Compound & System & Method & Remark & Energy change on moving the solute from a substitutional site in bulk Rh to the most stable segregation site [eV] \\
\hline
Ta solute at the Σ5(310)[001] STGB in fcc Rh & area per solute atom of 0.91 nm² & RPBE & the same calculation in r2SCAN missed its lab check & -0.20 \\